First-principles data

Compound; Space group; Case; Theory; Remark; Average electron effective mass [m₀]
ordered Sn2.5Ge0.5N4; Pm; -; PBEsol; doubtful: the gap is so narrow that the bands may be inverted; 0.11
Ca2SbCl; P3m1; -; LDA; -; 0.32
Mg3ZnSiGeO8; P3m1; -; PBEsol+D3(BJ); -; 0.36
ordered GaTe0.5Se0.5; R3m; 2D sheet, 2 monolayers; PBE+D3(BJ); -; 0.14
Ti4Pt4Sn3Pb; P-43m; -; PBE; -; 0.60
Al2GaInO6; R3; -; PBEsol; -; 0.31
AlB2N3; I-4m2; -; r²SCAN; doubtful; 0.42
Al2GaIn2N5; Cm; -; r²SCAN+rVV10; -; 0.18
ordered Mg0.5Zn0.5Cl2; P2/m; -; PBE+D3(BJ); -; 0.47
CdZnCl2Br2; Cm; -; PBE+rVV10L; -; 0.30
Bi2Sb2Se3Te2S; Pm; -; PBE+D3(BJ); doubtful: the gap is so narrow that the bands may be inverted; 0.16
BN; Fmm2; -; rev-vdW-DF2; -; 0.47
ScYO3; Cm; -; r²SCAN; -; 2.52
AlCl3; Pm-3m; -; vdW-DF-cx; -; 0.20
Ta2ScYO8; P2; -; PBE; doubtful; 1.82
Sn2ZnO3; P21/m; -; PBE+D3; -; 0.53